First-principles data

We ran r2SCAN ΔSCF on r2SCAN+rVV10 geometries on a C atom (bonded to H, C and 2 Co) of intact adsorbed dicobalt hexacarbonyl tert-butylacetylene on bare monoclinic ZrO2(-111) (coverage 0.75 per nm²) (remark: its lab check passed, but had no case like this; at best metastable, as a reacted form is lower; less sure, as electrons probably drifted into a level that the hole pulls down) and found that its core-level C 1s binding energy (from the vacuum level of the adsorbate-free surface, calibrated to one measured line) is 288.69 eV.

We ran HSE06 ΔSCF on r2SCAN+rVV10 geometries on a C atom (in a molecule with no bond to the surface; bonded to H, 2 C and Hf; one of 10 alike) of intact adsorbed HfCp2Cl2 on α-cristobalite SiO₂ (101) with silanol number αOH = 4.9 nm⁻² (single silanols) (areal coverage of 0.61 per square nanometer) (remark: its lab check passed, but had no case like this) and found that its core-level C 1s binding energy (from the vacuum level of the adsorbate-free surface, calibrated to one measured line) is 290.58 eV.

When a C atom (bonded to 3 H and N; one of 8 alike) of intact adsorbed Hf(NMe2)4 on HfO₂(001) (monoclinic, clean surface) (areal coverage of 0.95 per square nanometer) is calculated with r2SCAN ΔSCF on r2SCAN+rVV10 geometries (remark: its lab check passed, but had no case like this; the surface is metastable, as it has a lower form; partly dissociated, with a bond stretched by over 18%; includes a rearrangement of the slab), the core-level C 1s binding energy (from the vacuum level of the adsorbate-free surface, calibrated to one measured line) is 290.38 eV.